Simulation summary

crystal; case; theory; remark; (+5/-1) charge transition level above the VBM of amorphous InGaZn4O7 [eV]
N on O's site near the interface of amorphous HfO2 on amorphous InGaZn4O7; 6.7 Å into the amorphous InGaZn4O7 from interface 1; TASK; "one site in one model; the glass itself may hold the carrier; includes a wider rearrangement of the stack; an unsure charge correction; its depth differs with its charge; the same calculation in HSE06 missed its lab check"; 0.82